Computed values

## B₂O₃-I, starting from the P31 structure
SCAN results
formation energy per atom: -2.62 eV atom⁻¹
observed: formation enthalpy -1272.8 kJ/mol (hexagonal, 298 K)

## rhombohedral Y₃Co₇Cu₂ in R-3m
hybrid DFT (HSE06) results
remark: doubtful
formation energy per atom: -0.25 eV atom⁻¹

## orthorhombic Hf₂CoPd₃Ge₃ in Amm2
DFT-PBEsol results
formation energy per atom: -0.60 eV atom⁻¹

## CrPtNi6 in P4/mmm
optPBE-vdW results
remark: doubtful: it includes the strain energy of another functional's geometry
formation energy per atom: -0.01 eV atom⁻¹

## Sr2CuP2O8 in C2/m
MACE-MPA-0 (machine-learned potential) results
formation energy per atom: -2.62 eV atom⁻¹

## trigonal Zr₆C in P-31m
DFT (r2SCAN) results
formation energy per atom: -0.27 eV atom⁻¹

## triclinic InGaAlSb₃ in P1, P1 ordered phase
DFT (r2SCAN) results
remark: doubtful: it includes the strain energy of another functional's geometry
formation energy per atom: 0.01 eV atom⁻¹

## rhombohedral Cd₇S₂Se₂Te₃ in R3m
r²SCAN-L results
remark: doubtful: it includes the strain energy of another functional's geometry
formation energy per atom: -0.62 eV atom⁻¹

## LaPtIn4Ga2 in P4/mmm
DFT-PBEsol results
formation energy per atom: -0.49 eV atom⁻¹

## tetragonal Lu₂Ni₈ZnAu in P-4m2
PET-OMat-S (machine-learned potential) results
formation energy per atom: -0.42 eV atom⁻¹

## orthorhombic Hf₄Zr₂GaBi₂ in Amm2
MACE-MPA-0 (machine-learned potential) results
formation energy per atom: -0.32 eV atom⁻¹

## MnFe2Ni in P4/mmm
DFT (r2SCAN) results
remark: doubtful
formation energy per atom: 0.01 eV atom⁻¹

## rhombohedral In₅N₂P₂Sb in R3m
DFT-PBEsol results
formation energy per atom: 0.11 eV atom⁻¹

## triclinic AgSb₂F₁₂ in P-1
rVV10 results
formation energy per atom: -2.06 eV atom⁻¹

## monoclinic Mn₅Fe in Cm
r²SCAN+rVV10 results
remark: doubtful: it includes the strain energy of another functional's geometry
formation energy per atom: 0.44 eV atom⁻¹

## tetragonal FeNb₂O₆ in P4₂/mnm
DFT-PBEsol results
formation energy per atom: -2.32 eV atom⁻¹